crystal	system	method	remark	isotropic ¹¹⁵In hyperfine coupling [MHz]	principal ¹¹⁵In hyperfine value (smallest in size) [MHz]	principal ¹¹⁵In hyperfine value (middle in size) [MHz]	principal ¹¹⁵In hyperfine value (largest in size) [MHz]
underdense amorphous InGaZnO4 of density 5.53 g/cm³	In atom (neighbours O at 2.10, 2.13, 2.19, 2.22, 2.26 and 2.27 Å; nearest metal Zn at 3.06 Å; 4.82 Å from the defect) at an O vacancy (charge +1; the missing O was bonded to 3 In and 1 Ga; nearest metals Ga at 1.8 Å, In at 2.3 Å, In at 2.5 Å, In at 2.7 Å and Ga at 3.3 Å)	LAK on r2SCAN geometries	not checked against measurements; a learned potential made the glass; the isotropic part lacks core polarization; this form is never the stable one in HSE06	88.0	84.0	85.0	96.0